Simulation summary

With r2SCAN+rVV10, we obtain for Ba8Sb5Te (I-4) a calculated electronic band gap Eg with SOC included of 0.00 eV.
With r2SCAN, we obtain for Ta2CoRu5B2 (P4/mbm) a calculated electronic band gap Eg with SOC included of 0.00 eV.
Calculations on MnPt3Sb8 (R-3) with r2SCAN yield a calculated electronic band gap Eg with SOC included of 0.00 eV.
With HSE06, we obtain for beta-PbO2 a calculated electronic band gap Eg with SOC included of 0.05 eV. In experiments on it, the optical gap is 1.7 eV (β).
Calculations on Pd5GaSb (P4/mmm) with r2SCAN yield a calculated electronic band gap Eg with SOC included of 0.00 eV.
Calculations on ordered YTe0.25Se0.75 (P63/mmc) with HSE06 yield a calculated electronic band gap Eg with SOC included of 0.00 eV.
Calculations on Au2ZnSn (Pmmn) with r2SCAN yield a calculated electronic band gap Eg with SOC included of 0.00 eV.
Calculations on Cs2AgAu (Amm2) with HSE06 yield a calculated electronic band gap Eg with SOC included of 0.00 eV.
Calculations on Na2PbInF8 (Pmmm) with r2SCAN yield a calculated electronic band gap Eg with SOC included of 0.00 eV.
Calculations on Hf3RuAl3Ge2 (P-62m) with r2SCAN yield a calculated electronic band gap Eg with SOC included of 0.00 eV.
With r2SCAN, we obtain for Zr3Ir2Si3 (Cmcm) a calculated electronic band gap Eg with SOC included of 0.00 eV.
With r2SCAN, we obtain for RhIr (C2/m) a calculated electronic band gap Eg with SOC included of 0.00 eV.
With HSE06, we obtain for hexagonal Sb2Te (P-3m1) a calculated electronic band gap Eg with SOC included of 0.00 eV.
Calculations on Eu2YbWO6 (C2/m) with r2SCAN+U yield a calculated electronic band gap Eg with SOC included of 0.00 eV.
Calculations on CaY2SnC (P4/mmm) with HSE06 yield a calculated electronic band gap Eg with SOC included of 0.00 eV.
Calculations on SrAuGa (P63/mmc) with r2SCAN yield a calculated electronic band gap Eg with SOC included of 0.00 eV.
With r2SCAN+U, we obtain for U4PuO10 (R-3m) a calculated electronic band gap Eg with SOC included of 0.00 eV.
With r2SCAN, we obtain for LaPd2SnAs (P4/nmm) a calculated electronic band gap Eg with SOC included of 0.00 eV.
Calculations on HfPdPtCu (I-4m2) with r2SCAN yield a calculated electronic band gap Eg with SOC included of 0.00 eV.
Calculations on V4W2Al3 (P-1) with r2SCAN yield a calculated electronic band gap Eg with SOC included of 0.00 eV.
With r2SCAN+rVV10, we obtain for Y4SnBiSe2 (P2/m) a calculated electronic band gap Eg with SOC included of 0.00 eV.
Calculations on Hf3Ti3NiSb2 (P-62m) with r2SCAN yield a calculated electronic band gap Eg with SOC included of 0.00 eV.
Calculations on AuSn2As3 (Cc) with HSE06 yield a calculated electronic band gap Eg with SOC included of 0.00 eV.
With r2SCAN, we obtain for Sc3GeTe2 (C2/c) a calculated electronic band gap Eg with SOC included of 0.00 eV.
With r2SCAN, we obtain for HfTiAu6 (C2/m) a calculated electronic band gap Eg with SOC included of 0.00 eV.
With HSE06, we obtain for Ag2MgTeSe4 (Imma) a calculated electronic band gap Eg with SOC included of 0.00 eV.
With HSE06, we obtain for TlInH (P1) a calculated electronic band gap Eg with SOC included of 0.00 eV.
Calculations on Ir4Si5 (P21/m) with r2SCAN yield a calculated electronic band gap Eg with SOC included of 0.00 eV.
Calculations on Hf4ZnC2P (P-6m2) with r2SCAN yield a calculated electronic band gap Eg with SOC included of 0.00 eV.
Calculations on LaRuIrP2 (P4/nmm) with r2SCAN yield a calculated electronic band gap Eg with SOC included of 0.00 eV.
Calculations on AgPd3Te6 (R3) with r2SCAN+rVV10 yield a calculated electronic band gap Eg with SOC included of 0.00 eV.
With HSE06, we obtain for Ag4Bi3InS8 (R-3m) a calculated electronic band gap Eg with SOC included of 0.07 eV.